Crystal	Space group	Case	Theory	Remark	Result
monoclinic ordered W₀.₇₅Mo₀.₂₅S₁.₅Te₀.₅	Pm	-0.75% biaxial strain in the (001) plane	r2SCAN+D3(BJ)	-	lattice parameter a 5.565 angstrom; length of lattice vector b 3.235 angstrom; unit-cell edge length c 13.19 angstrom; ρ 7.666 g/cm³; mean nearest-neighbour distance 2.446 angstrom; distance from molybdenum to the closest atom in its first coordination shell 2.400 angstrom
tetragonal Ti₃Si₅C₈	P4̄	-	DFT-PBEsol	doubtful: it includes the strain energy of another functional's geometry	formation energy -0.1 eV/atom